Calculated properties

Crystal & Symmetry & Case & Functional & Remark & Result \\
\hline
Sc$_2$FeCuC & P4/mmm, tetragonal & - & r2SCAN + spin-orbit coupling & - & orbital magnetic moment of iron with spins along c 0.048 μB; m$_{orb}$(Fe) for M ∥ a 0.025 μB \\
calcium aluminum pentahydride (CaAlH$_5$) & P2$_1$/c, monoclinic & electrons & HSE06 + spin-orbit coupling & - & Seebeck coefficient S at T = 600 K and doping concentration 1e+21 cm⁻³ -36 μV/K \\
Zr$_3$IrC & Cmcm, orthorhombic & - & DFT (r2SCAN) & - & electric field gradient V$_{zz}$ at Ir 28.6 ×10²¹ V/m²; electric field gradient asymmetry η at the iridium nucleus 0.54; Ir quadrupolar coupling magnitude 564 MHz; max. NQR freq. (Ir) 295 MHz \\
PdGeIrO$_6$ & P$\bar{3}$1c, trigonal & - & DFT (r2SCAN) & - & Ir quadrupolar coupling magnitude 252 MHz; max. NQR freq. (Ir) 126 MHz \\
Mn$_2$TiO$_6$ & C2/m, monoclinic & - & r2SCAN + spin-orbit coupling & - & local orbital moment on Mn with [−0.27 0 1] as the spin quantisation axis -0.014 μB; Mn orbital moment for magnetization along the b axis -0.011 μB \\
WMnPt$_6$ & P4/mmm, tetragonal & - & r2SCAN + spin-orbit coupling & - & magnetic anisotropy energy density 0.078 MJ/m³; magneto-crystalline anisotropy energy E$_{MCA}$ 0.059 meV per magnetic atom \\
PdAu$_2$F$_8$ & P2$_1$/c, monoclinic & 197Au Mössbauer spectrum & DFT (r2SCAN) & - & quadrupolar splitting for Au -2.66 mm/s; electric field gradient V$_{zz}$ at Au -25.0 ×10²¹ V/m²; electric field gradient asymmetry η at the gold nucleus 0.17 \\
B-tantalum pentoxide & C2/c, monoclinic & substitutional C on the Ta site, defect formation energy minimized over growth conditions & r2SCAN with HSE06 band edges & - & formation energy E$_f$ of the defect with charge +3 for a Fermi level at the top of the valence band -0.84 eV; formation energy E$_f$ of the defect with charge +2 for a Fermi level at the top of the valence band 0.29 eV \\
ordered LiVSe$_{0.5}$S$_{1.5}$ & P3m1, trigonal & - & DFT (r2SCAN) & - & electron DOS effective mass 3.0 m_0; effective density of states at the conduction band edge at 300 K 1.3e+20 cm⁻³; hole effective mass m$_p$* 2.3 m_0 \\
cubic GaAs(100) contacted by orthorhombic Ir$_2$Si(100) & - & - & r2SCAN+rVV10 with HSE06 band edges & this method failed a lab check: a barrier's change between two metals on one substrate & electron barrier height 0.81 eV; hole barrier height 0.50 eV \\
Na2CuAuTe2 & P-6m2 & - & r2SCAN+rVV10 & - & electric field gradient V$_{zz}$ at Au 39.6 ×10²¹ V/m²; electric field gradient asymmetry η at the gold nucleus 0.00; Au quadrupolar coupling magnitude 524 MHz; max. NQR freq. (Au) 262 MHz \\
rubidium tetrabromoaurate (RbAuBr$_4$) & P2$_1$/c, monoclinic & holes & HSE06 + spin-orbit coupling & - & Seebeck coefficient S at T = 300 K and doping concentration 1e+18 cm⁻³ 723 μV/K; Seebeck coefficient S at T = 300 K and doping concentration 1e+19 cm⁻³ 525 μV/K; Seebeck coefficient S at T = 300 K and doping concentration 1e+20 cm⁻³ 329 μV/K; Seebeck coefficient S at T = 300 K and doping concentration 1e+21 cm⁻³ 144 μV/K \\